Computed values

At the DD-PBE0 on HSE06 geometries level, the Ta interstitial (Ta_i) in zinc-blende GaAs (F-43m) (charge +2, spin 3/2, about Td symmetry, nucleus: Ta with 4 Ga at 2.67 to 2.68 Å and 6 As at 2.84 Å, part of the defect and with the most spin) (remark: transition-metal guests' couplings missed their lab check; the orbital term is left out, and may be large; the isotropic part lacks core polarization) shows a ¹⁸¹Ta anisotropic hyperfine parameter b (A∥ = a + 2b) of 0.00 MHz.

According to HSE06, Ta on Si's site in 4H-SiC (P63mc) (4H polytype, charge 0, spin 1/2, on the quasi-cubic site of Si, about C1 symmetry, nucleus: Ta with 5 C at 2.02 to 2.92 Å, part of the defect and with the most spin) (remark: transition-metal guests' couplings missed their lab check; not fully relaxed; the orbital term is left out, and may be large; the isotropic part lacks core polarization; in a test radical the isotropic part was over 25% off the all-electron value) has a ¹⁸¹Ta anisotropic hyperfine parameter b (A∥ = a + 2b) of -46.7 MHz.

According to r2SCAN on HSE06 geometries, F on O's site next to Ta on Hf's site in HfZrO4 (Pc) (polar orthorhombic phase, Hf and Zr in alternate (001) planes, charge -1, spin 1/2, on the O site with 2 Hf and 2 Zr at a mean 2.19 Å, about C1 symmetry, nucleus: Ta with 6 O at 1.99 to 2.42 Å and 1 Zr at 2.91 Å, part of the defect and with the most spin) (remark: transition-metal guests' couplings missed their lab check; this charge is never the stable one; the orbital term is left out, and may be large; the isotropic part lacks core polarization; in a test radical the isotropic part was over 25% off the all-electron value) has a ¹⁸¹Ta anisotropic hyperfine parameter b (A∥ = a + 2b) of 36.1 MHz.